DFT results

crystal, space group, functional, energy of formation [eV/atom]
Mo2GaC, R3m, PET-OMAD-S (machine-learned potential), -0.19